mBJ gives CsCaCO3F [P-6m2] a mean electron mass of 1.57 electron masses.
PET-OMat-S (machine-learned potential) gives Ru3 Zn1 [P6̄m2] ((101̄0) plane strained biaxially by -1%) a volume of 13.7 Å³ per atom.